First-principles data

| Crystal | System | Functional | Remark | Result |
|---|---|---|---|---|
| amorphous Al2O3 with a surface F density of 7.2 nm⁻² | reaction MoCl5 → MoCl4* + Cl*, supercell area of 1.11 nm² | r²SCAN+rVV10 | this method missed its lab check on barriers; includes a rearrangement of the surface; one patch of a glass that a learned potential made; the adsorbed molecule has a nearly broken bond; the saddle may be that of another motion; the slab has a lower form | activation barrier relative to the adsorbed state 1.29 eV |
| a-HfO2 with a surface OH coverage of 6.7 per nm² | reaction O-H* + Si3H8 → O-SiH(SiH3)2* + H2, supercell area of 1.19 nm² | ωB97M-V//r²SCAN+rVV10 | r2SCAN+rVV10 missed its lab check on barriers; one patch of a glass that a learned potential made | activation barrier relative to the adsorbed state 1.13 eV; transition-state energy relative to the separated reactants 0.25 eV |
| AlN(0001), with NH2 on three in four of the top Al atoms and NH3 on the rest, carrying the product of N-H* + Ru(dmpd)2 → N-Ru(dmpd)* + Hdmpd | H2 adsorbed, supercell area of 1.00 nm² | r²SCAN+rVV10 | the polar slab has an unscreened field; the precursor's own reaction is doubtful; the reference surface relaxed to a lower form | d_min(H_mol–H_surf) 2.50 angstrom; total Bader charge of the adsorbed molecule 0.00 e |
| bare TiN(100) | reaction Ru(acac)2(CO)2 → C12H13O6Ru* + H* (by C-H scission, with the H going to the surface's N; Ru(acac)2(CO)2 = bis(acetylacetonato)dicarbonylruthenium) at a full inhibitor layer of aniline (bound by aniline → C6H6N* + ½ H2; 4.5 per nm²), less one molecule per cell,, 1.78 nm² cell | r²SCAN+rVV10 | not checked against measurements | reaction energy with the products still adsorbed, referenced to the separated reactants 0.99 eV |
| pristine tetragonal W2N(001) adopting the β-Mo2N structure | HfCl4 adsorbed on a full inhibitor layer of (dimethylamino)trimethylsilane (bound by SiMe3(NMe2) → SiC5H14N* + ½ H2; 2.0 per nm²), less one molecule per cell,, lateral cell area 1.46 nm², under 10 Pa of gas | transition-state theory on optB88-vdW//r²SCAN+rVV10 | not checked against measurements; its electronic state is in doubt; the slab has a lower form; with estimated vibrations | base-10 logarithm of the equilibrium fractional coverage of the intact adsorbate at 250 °C, without reactions 0.0 |
| hydroxylated m-ZrO2(-111), bridging OH coverage 4.5 nm⁻² | reaction O-H* + MoCl5 → O-MoCl4* + HCl at a full inhibitor layer of ethanol (bound by EtOH + OH* → C2H5O* + H2O; 4.5 per nm²), less one molecule per cell,, lateral cell area 1.33 nm², under 10 Pa of gas | transition-state theory on HSE06-D3(BJ)//r²SCAN+rVV10 | not checked against measurements; with estimated vibrations | Arrhenius parameter E_a for the rate constant from the adsorbed state at 400 °C 0.10 eV; log10 of the first-order rate constant for reaction of the adsorbed species, in s⁻¹, at 400 °C 12.8; log k_b (base 10, backward reaction, s⁻¹) at 400 °C 6.9; log10 of the reaction probability at 400 °C 0.0 |
| bare Mo(110) | reaction Si(NCO)4 → Si(NCO)3* + NCO* at a full inhibitor layer of butanethiol (bound by BuSH → C4H9S* + ½ H2; 5.9 per nm²), less one molecule per cell,, 1.54 nm² cell | r²SCAN+rVV10 | not checked against measurements; the inhibitors move aside, over an unknown barrier | reaction energy with the products still adsorbed, referenced to the separated reactants -1.12 eV |
| bare copper(110) | reaction MoO2Cl2 → MoO2Cl* + Cl*, lateral cell area 1.08 nm², under 10 Pa of gas | transition-state theory on r²SCAN+rVV10 | this method missed its lab check on sticking probabilities; an upper limit; no saddle was found | log10 of the reaction probability at 250 °C 0.0 |
| bare tungsten(110) | reaction MoO2Br2 → MoO2Br2* (between the inhibitors) at a full inhibitor layer of butanethiol (bound by BuSH → C4H9S* + ½ H2; 6.1 per nm²), less one molecule per cell,, supercell area of 1.48 nm² | optB88-vdW//r²SCAN+rVV10 | not checked against measurements; the inhibitors move aside, over an unknown barrier; the reference layer relaxed to a lower form; the top may be a constrained point on the way into the layer | transition-state energy relative to the separated reactants -0.45 eV |
| bare Ru(0001) | tetrakis(dimethylamido)hafnium adsorbed on a full inhibitor layer of pentanenitrile (bound by BuCN → C5H8N* + ½ H2; 2.5 per nm²), 1.57 nm² cell, gas at 10 Pa | transition-state theory on rev-vdW-DF2//r²SCAN+rVV10 | not checked against measurements; with estimated vibrations | base-10 logarithm of the equilibrium fractional coverage of the intact adsorbate at 250 °C, without reactions -9.5 |
| Si(100)-(2×1), with one Cl on each dimer atom | reaction RuCp2 → Ru(C5H5)* + C5H5* (opening one of the surface's Si-Si bonds; RuCp2 = bis(cyclopentadienyl)ruthenium), 1.18 nm² cell, gas at 10 Pa | transition-state theory on HSE06-D3(BJ)//r²SCAN+rVV10 | r2SCAN+rVV10 missed its lab check on sticking probabilities; with estimated vibrations | log10 of the first-order rate constant for reaction of the adsorbed species, in s⁻¹, at 250 °C -23.5 |
| pristine NiSi(010) in the Pnma setting, where b is the smallest lattice parameter | reaction Mo(CO)6 → Mo(CO)5* + CO*, lateral cell area 1.13 nm², under 10 Pa of gas | transition-state theory on optB88-vdW//r²SCAN+rVV10 | r2SCAN+rVV10 missed its lab check on sticking probabilities; a lower path may exist; the product can fall back, so it assumes a further step that takes 1 s; the slab has a lower form | log₁₀ of the net reaction rate per surface site (s⁻¹) at 150 °C, side reactions ignored 1.0; log₁₀ of the net reaction rate per surface site (s⁻¹) at 250 °C, side reactions ignored 0.7; log₁₀ of the net reaction rate per surface site (s⁻¹) at 350 °C, side reactions ignored -0.1; log₁₀ of the net reaction rate per surface site (s⁻¹) at 450 °C, side reactions ignored -1.9 |
| amorphous-like RuO2 layer on Ru(0001) with 3.8 surface OH per nm² (modelling Ru's native oxide) | reaction O-H* + Ru(EtCp)2 → O-Ru(EtCp)* + EtCpH (Ru(EtCp)2 = bis(ethylcyclopentadienyl)ruthenium), supercell area of 1.57 nm² | r²SCAN+rVV10 | one patch of a glass that a learned potential made | interatomic distance across the newly formed Ru–O bond in the relaxed product 1.85 angstrom |
| bare rhodium(111) | reaction HfCl4 → HfCl3* + Cl* at a full inhibitor layer of (dimethylamino)trimethylsilane (bound by SiMe3(NMe2) → SiC5H14N* + ½ H2; 2.0 per nm²), less one molecule per cell,, lateral cell area 0.99 nm², under 10 Pa of gas | transition-state theory on rev-vdW-DF2//r²SCAN+rVV10 | not checked against measurements; its electronic state is in doubt; r2SCAN+rVV10's magnetism here may be an artefact; the product can fall back, so it assumes a further step that takes 1 s; with estimated vibrations | log₁₀ of the net reaction rate per surface site (s⁻¹) at 150 °C, side reactions ignored 3.9; log₁₀ of the net reaction rate per surface site (s⁻¹) at 250 °C, side reactions ignored 3.5; log₁₀ of the net reaction rate per surface site (s⁻¹) at 350 °C, side reactions ignored 3.1 |
| a-SiO2 with a surface OH coverage of 4.1 per nm² | bis(N,N'-diisopropylacetamidinato)manganese adsorbed on a full inhibitor layer of (dimethylamino)trimethylsilane (bound by SiMe3(NMe2) + H* → SiC3H9* + C2H7N; 2.8 per nm²), supercell area of 1.45 nm² | r²SCAN+rVV10 | not checked against measurements; one patch of a glass that a learned potential made; the slab has a lower form | molecular adsorption energy (negative if bound) -0.86 eV |
| bare β-Mo2N(001) | MoCl5 adsorbed, 1.44 nm² cell, gas at 10 Pa | transition-state theory on r²SCAN+rVV10 | not checked against measurements; r2SCAN+rVV10's magnetism here may be an artefact; the slab has a lower form | base-10 logarithm of the equilibrium fractional coverage of the intact adsorbate at 250 °C, without reactions 0.0 |